| compound | space group | system | method | remark | result |
|---|---|---|---|---|---|
| low-cristobalite SiO₂(101) with 4.9 single silanol groups per square nanometre | - | reaction O-Hf(OMe)3* + H → O-Hf(OMe)2* + MeOH (ligand's removal by a hydrogen atom; following O-H* + Hf(OMe)4 → O-Hf(OMe)3* + MeOH; the grafted Hf is bonded to one O and one OH of the surface), 1.63 nm² slab cell | transition-state theory on HSE06-D3(BJ)//r²SCAN+rVV10 | not checked against measurements; the products lie above the transition state | log10 of the number of barrier crossings per second per free site from the gas at 1 Torr, 100 °C -1.7; log10 of the number of barrier crossings per second per free site from the gas at 1 Torr, 200 °C -0.3; log10 of the number of barrier crossings per second per free site from the gas at 1 Torr, 300 °C 0.6; log10 of the number of barrier crossings per second per free site from the gas at 1 Torr, 400 °C 1.2 |
| gas-phase reaction Mo(OMe)6 + NH3 → Mo(NH2)(OMe)5 + MeOH | - | - | transition-state theory on CCSD(T)//PBE0-D3(BJ) | not checked against measurements; the barrier from the reactants' complex may be much higher | common logarithm of the pseudo-unimolecular rate constant in s⁻¹ at 200 °C with the co-reactant at 100 Pa -7.9; common logarithm of the pseudo-unimolecular rate constant in s⁻¹ at 300 °C with the co-reactant at 100 Pa -6.2; common logarithm of the pseudo-unimolecular rate constant in s⁻¹ at 400 °C with the co-reactant at 100 Pa -5.0 |
| monoclinic ZrO₂ | - | interstitial N (Nᵢ), charge -2, spin 1/2, about C1 symmetry, nucleus: O with 4 Zr at 2.11 to 2.27 Å, 2.67 Å from the atom with the most spin | r²SCAN on HSE06 geometries | this charge is never the stable one | ¹⁷O nuclear quadrupole coupling e²Qq/h -0.89 MHz; N↑ − N↓ in the atom's Voronoi cell 0.014 electrons |
| Si(100)-(2×1) slab fully Cl-capped at the dimers, one Cl per dimer atom | - | etch step (*Si)2(*SiCl)Si• + C2F6(g) → (*Si)2(*SiCl)SiF + CF3(CF2)(g) (the dangling bond taking F from C2F6), lateral cell area of 1.18 nm² | r²SCAN+rVV10 | this method missed its lab check on barriers; semilocal DFT tends to lower or remove radicals' barriers | activation barrier relative to the adsorbed state 0.99 eV; transition-state energy relative to the separated reactants 0.75 eV; energy barrier of the back reaction from the adsorbed products 1.43 eV; overall barrier including desorption (largest rise from any state to a later one) 0.99 eV |
| splitting of chemisorbed SiH₂Br into adsorbed SiHBr and a hydrogen adatom on Si-terminated NbSi₂(101̄2) | - | - | rev-vdW-DF2 | not checked against measurements | reaction energy at infinite separation of the adsorbed species -0.35 eV |
| aqueous [SbF(OH)3]⁻ | - | seesaw, singlet | B3LYP-D4/C-PCM with no outer waters | - | Sb–F bond length 2.207 Å; shortest Sb–O(hydroxo) bond distance 2.041 Å; maximum Sb–O bond length to a hydroxide ligand 2.099 Å |
| cyclic surface species cyclo[CCCHCHCH] on the mixed aluminum/nickel-terminated NiAl(110) face | - | - | r²SCAN+rVV10//rev-vdW-DF2 | the same calculation in rev-vdW-DF2 missed its lab check | E_f (vs. CH₄(g), H₂(g)) 7.11 eV |
| Cr–Kr pair (neutral atoms, isolated) | - | minimum-energy electronic state among those found | scalar-relativistic r²SCAN | - | energy difference ΔE between the second-lowest and lowest electronic configurations found at a separation of 1.6 Å 0.68 eV; energy difference ΔE between the second-lowest and lowest electronic configurations found at a separation of 1.8 Å 0.01 eV; energy difference ΔE between the second-lowest and lowest electronic configurations found at a separation of 2 Å 0.41 eV; energy difference ΔE between the second-lowest and lowest electronic configurations found at a separation of 2.2 Å 0.69 eV; energy difference ΔE between the second-lowest and lowest electronic configurations found at a separation of 2.4 Å 0.90 eV |
| hexagonal CdSe | - | substitutional Sn on the Se site (SnSe) | r²SCAN+rVV10 | - | Bader charge of the Sn atom in charge state +4 0.92 e; Bader charge of the Sn atom in charge state +2 0.70 e; Bader charge of the Sn atom in charge state +1 0.01 e; Bader charge of the Sn atom in charge state 0 -0.12 e; Bader charge of the Sn atom in charge state -1 -0.21 e |
| BaAu₂Sn₂ | P4/nmm | r2SCAN-relaxed structure | HSE06 + Boltzmann transport with a constant relaxation time | the same calculation in r2SCAN missed its lab check on Hall coefficients for a constant mean free path; so anisotropic that a polycrystal's value can lie far from the mean | ordinary R_H at 295 K (H ∥ a, low-field limit, negative if electron-like) 5.73 ×10⁻¹⁰ m³/C; initial slope dρ_H/dB of the ordinary Hall resistivity at 295 K for B ∥ c (negative if electron-like) -1.41 ×10⁻¹⁰ m³/C; low-field ordinary Hall constant at 295 K, averaged over field directions (positive if hole-like) 3.35 ×10⁻¹⁰ m³/C |
| amorphous In-Ga-Zn oxide (In:Ga:Zn = 3:1:1) | - | O atom (bonded to 1 In and 3 Zn; 3.70 Å from the defect) at an O vacancy holding two H (charge 0; as two H on metals; the missing O was bonded to 2 In and 2 Zn; nearest metals Zn at 1.9 Å, In at 2.2 Å, Zn at 2.5 Å, In at 2.5 Å and Zn at 3.0 Å) | r2SCAN | such values missed their lab check; a learned potential made the glass | oxygen-17 quadrupolar coupling C_Q 1.15 MHz; EFG asymmetry parameter η 0.86 |
| gas-phase dissociative electron attachment e⁻ + Si(nPr)F2 → SiF2⁻ + nPr | - | - | ωB97M-V//ωB97X-D3(BJ) | not checked against measurements | 0 K thermochemical threshold energy 1.26 eV |